- PtNiSi(11-20) [P3m1, #156], 5.8 Å film: r²SCAN+rVV10 density of electronic states g(E) within roughly 0.2 eV on either side of the Fermi level 0.619 states/eV per atom
- NiAs-type PtSb [P63/mmc]: PBE density of electronic states g(E) within roughly 0.2 eV on either side of the Fermi level 0.486 states/eV per atom
- Hf2Cd [I4/mmm]: PBE density of electronic states g(E) within roughly 0.2 eV on either side of the Fermi level 0.696 states/eV per atom, ⟨v<sub>F</sub>⟩ 3.288 10⁵ m/s
- W<sub>2</sub>GeSi<sub>3</sub> [Amm2, #38]: LDA (remark: doubtful) density of electronic states g(E) within roughly 0.2 eV on either side of the Fermi level 0.121 states/eV per atom
- NiFe [Pmma], (001) surface, 4.3 Å film: PBEsol density of electronic states g(E) within roughly 0.2 eV on either side of the Fermi level 0.691 states/eV per atom, DOS spin polarization near E<sub>F</sub> -50.74 %, max. atomic spin moment m<sub>s</sub> 2.813 Bohr magnetons
- TiNb2N3 [Cmcm], (010) surface, 22.9 Å film: PBEsol density of electronic states g(E) within roughly 0.2 eV on either side of the Fermi level 0.400 states/eV per atom
- cementite-type Pd<sub>3</sub>P(010), 11.1 Å film: PBEsol density of electronic states g(E) within roughly 0.2 eV on either side of the Fermi level 0.356 states/eV per atom
- ZrCuSiAs(100) [P4/nmm, #129], 7.3 Å film: PBEsol density of electronic states g(E) within roughly 0.2 eV on either side of the Fermi level 0.529 states/eV per atom
- C38-type MnAlGe(001), 5.8 Å film: r²SCAN density of electronic states g(E) within roughly 0.2 eV on either side of the Fermi level 0.469 states/eV per atom, DOS spin polarization near E<sub>F</sub> -19.83 %, max. atomic spin moment m<sub>s</sub> 3.374 Bohr magnetons
- NbSe2 [P63/mmc], sheet, 4 layers: PBE density of electronic states g(E) within roughly 0.2 eV on either side of the Fermi level 0.868 states/eV per atom
- Fe3Ni2, (0001) film, about 8 Å thick ({111} on the underlying cubic axes), with Ru for the outermost Fe: PBE (remark: doubtful) density of electronic states g(E) within roughly 0.2 eV on either side of the Fermi level 1.134 states/eV per atom
- Fe3Co [Pmma]: PBEsol (remark: doubtful) density of electronic states g(E) within roughly 0.2 eV on either side of the Fermi level 0.642 states/eV per atom, DOS spin polarization near E<sub>F</sub> 9.52 %
- PtSeTe(11-20) [P3m1, #156], 7.8 Å film: PBE (remark: doubtful) density of electronic states g(E) within roughly 0.2 eV on either side of the Fermi level 0.666 states/eV per atom
- SnP<sub>3</sub>(10-11) [R-3m, #166], 10.9 Å film: r²SCAN density of electronic states g(E) within roughly 0.2 eV on either side of the Fermi level 0.199 states/eV per atom
- CoPtSi<sub>2</sub> [Pmc2<sub>1</sub>, #26]: LDA density of electronic states g(E) within roughly 0.2 eV on either side of the Fermi level 0.241 states/eV per atom
- AlCu(11-20) [P-6m2, #187], 6.9 Å film: LDA density of electronic states g(E) within roughly 0.2 eV on either side of the Fermi level 0.352 states/eV per atom
- PtGe2 [Pnnm], (010) surface, 9.3 Å film: revPBE density of electronic states g(E) within roughly 0.2 eV on either side of the Fermi level 0.580 states/eV per atom
- FeMo2 [P-3m1], (11-20) surface, 6.5 Å film: PW91 density of electronic states g(E) within roughly 0.2 eV on either side of the Fermi level 0.968 states/eV per atom, DOS spin polarization near E<sub>F</sub> -16.52 %, max. atomic spin moment m<sub>s</sub> 2.646 Bohr magnetons
- TiNbCu<sub>2</sub>(100) [P2/m, #10], 9.6 Å film: PW91 density of electronic states g(E) within roughly 0.2 eV on either side of the Fermi level 1.105 states/eV per atom
- Zr<sub>2</sub>TiN<sub>3</sub>(10-10) [P-3m1, #164], 5.5 Å film: PBE density of electronic states g(E) within roughly 0.2 eV on either side of the Fermi level 0.573 states/eV per atom
- CoSi, (001) slab, about 9 Å thick, with Fe for the outermost Co: PBE density of electronic states g(E) within roughly 0.2 eV on either side of the Fermi level 0.745 states/eV per atom, DOS spin polarization near E<sub>F</sub> -20.88 %, max. atomic spin moment m<sub>s</sub> 1.344 Bohr magnetons
- CsZrBr3 [P63/mmc], (10-10) surface, 6.9 Å film: PBEsol density of electronic states g(E) within roughly 0.2 eV on either side of the Fermi level 0.502 states/eV per atom
- SrLaI<sub>4</sub>, (001) slab, about 9 Å thick, with Se for the outermost I: PBE (remark: doubtful) density of electronic states g(E) within roughly 0.2 eV on either side of the Fermi level 0.318 states/eV per atom
- HfNbN<sub>2</sub>(11-20) [P-3m1, #164], 4.5 Å film: LDA density of electronic states g(E) within roughly 0.2 eV on either side of the Fermi level 0.702 states/eV per atom
- TiSnSe4 [P2/m], sheet, 2 layers: PBEsol density of electronic states g(E) within roughly 0.2 eV on either side of the Fermi level 0.229 states/eV per atom
- Ti<sub>2</sub>GeSi<sub>3</sub>(100) [C2, #5], 6.3 Å film: PBE density of electronic states g(E) within roughly 0.2 eV on either side of the Fermi level 0.631 states/eV per atom
- NiCu<sub>3</sub>(010) [C2/m, #12], 5.0 Å film: LDA (remark: doubtful) density of electronic states g(E) within roughly 0.2 eV on either side of the Fermi level 0.546 states/eV per atom
- RhCo<sub>2</sub>(10-10) [P-3m1, #164], 11.3 Å film: RPBE density of electronic states g(E) within roughly 0.2 eV on either side of the Fermi level 1.294 states/eV per atom, DOS spin polarization near E<sub>F</sub> -51.02 %, max. atomic spin moment m<sub>s</sub> 1.955 Bohr magnetons
- Co, (0001) slab, about 14 Å thick, with Ni for the outermost Co: r²SCAN density of electronic states g(E) within roughly 0.2 eV on either side of the Fermi level 0.856 states/eV per atom, DOS spin polarization near E<sub>F</sub> -68.73 %, max. atomic spin moment m<sub>s</sub> 1.983 Bohr magnetons
- RuFeBr6 [R3], sheet, 1 layer: LDA density of electronic states g(E) within roughly 0.2 eV on either side of the Fermi level 1.246 states/eV per atom, DOS spin polarization near E<sub>F</sub> -12.92 %, max. atomic spin moment m<sub>s</sub> 3.461 Bohr magnetons
- TiN(110), 8.9 Å film: rev-vdW-DF2 density of electronic states g(E) within roughly 0.2 eV on either side of the Fermi level 0.411 states/eV per atom
- AuCu<sub>4</sub>(10-11) [R-3m, #166], 9.2 Å film: LDA density of electronic states g(E) within roughly 0.2 eV on either side of the Fermi level 0.299 states/eV per atom